* amorphous indium gallium zinc oxide with an atomic ratio of In:Ga:Zn = 5:1:6, In atom (bonded to 6 O; 2.70 Å from the defect) at interstitial H (charge -1; as a hydroxyl; nearest metals In at 2.6 Å, In at 2.7 Å, In at 2.7 Å, Zn at 2.8 Å and Ga at 2.9 Å): LAK on r²SCAN geometries (remark: such values missed their lab check, which had only other elements; a learned potential made the glass; metals trap two of the electrons, and in HSE06 such forms are almost never as stable as charge +1; includes a lasting rearrangement of the glass) quadrupole coupling C_Q of ¹¹⁵In 158 MHz
* zinc blende AlN with Ca on 25% of the cation sites and Si on 25% of the cation sites, stress-free, one quasi-random Al24Ca12Si12N48 cell: r²SCAN+rVV10 effective coordination number of N 3.0, mean bond length of N 1.859 Å
* gas-phase reaction Mo(OiPr)6 → Mo(OiPr)5 + OiPr: a collision-limit estimate on r²SCAN-D4//PBE0-D3(BJ) (remark: not checked against measurements) log10 of an upper bound on the high-pressure rate constant in s⁻¹ (200 °C) -5.5, log10 of an upper bound on the high-pressure rate constant in s⁻¹ (300 °C) -0.9, log10 of an upper bound on the high-pressure rate constant in s⁻¹ (400 °C) 2.4
* the first intermediate in the aqueous cleavage of the Si-O bond of Si(OSiH3)2(OCH3)-OSiH3 (a cluster model of SiO2) by water, 3 further explicit waters, in pure water, associative path; at this point: adduct: ωB97M-V/SMD//B3LYP-D4 Si-O Wiberg bond order (bond to the leaving group) 0.70, intrinsic atomic orbital charge on the central Si 1.86 e, intrinsic atomic orbital charge on the leaving O -1.01 e